Calculated properties

Compound  Symmetry  Theory  Formation energy [eV per atom]
Rh3Tl4Pb2  I4/mcm  DFT (r2SCAN)  -0.05
NaPdCrF6  P42nm  r2SCAN+U  -2.52